1. triclinic C5H5NTe3 (space group P-1), (001)-plane biaxial strain: -1.2%: r²SCAN+D3(BJ) longest distance from C to its first shell of neighbours 1.485 Å, strain normal to the (001) plane 0.711 %
2. orthorhombic silver dicyanamide (AgC2N3) (space group Pnma): r²SCAN longest distance from C to its first shell of neighbours 1.287 Å
3. monoclinic carbon (C) (space group C2/m), +1% strain applied along the [100] axis: r²SCAN longest distance from C to its first shell of neighbours 1.597 Å, mean transverse strain -0.055 %
4. triclinic C14H14B2N2O12Pt (space group P-1), external pressure of 4.5 GPa: r²SCAN+D3(BJ) longest distance from C to its first shell of neighbours 1.570 Å, change in volume -14.72 %
5. triclinic C8H14O4 (space group P1), external pressure of 2 GPa: rVV10 longest distance from C to its first shell of neighbours 1.535 Å, change in volume -9.976 %
6. α-carbon tetrafluoride, (001)-plane biaxial strain: +1.5%: HSE06+D3 longest distance from C to its first shell of neighbours 1.326 Å, strain normal to the (001) plane -0.864 %
7. monoclinic C2N4O4Te3 (space group C2/c), external pressure of 1.5 GPa: HSE06+D3 longest distance from C to its first shell of neighbours 1.431 Å, change in volume -11.73 %
8. orthorhombic CGeSiSn (space group I212121): HSE06 longest distance from C to its first shell of neighbours 1.931 Å
9. monoclinic silver carbonate, +0.75% strain applied along the [100] axis: r²SCAN longest distance from C to its first shell of neighbours 1.301 Å, mean transverse strain -0.184 %
10. triclinic C22H18O2 (space group P-1), external pressure of 2 GPa: rVV10 longest distance from C to its first shell of neighbours 1.518 Å, change in volume -10.02 %
11. orthorhombic carbon diselenide (CSe2) (space group Cmce), external pressure of 6 GPa: r²SCAN+rVV10 longest distance from C to its first shell of neighbours 1.691 Å, change in volume -26.05 %
12. LuScMn4C4 (space group F222): r²SCAN longest distance from C to its first shell of neighbours 2.001 Å